First-principles data

Ca2RhIn8 (P4/mmm, #123) | r2SCAN | mean Bader charge (Ca): 1.29 e | mean Bader charge (Rh): -1.00 e | mean Bader charge (In): -0.20 e
RbFe2SnBr8 (P1, #1) | r2SCAN+U+rVV10 | mean Bader charge (Rb): 0.87 e | mean Bader charge (Fe): 1.31 e | mean Bader charge (Sn): 1.21 e | mean Bader charge (Br): -0.59 e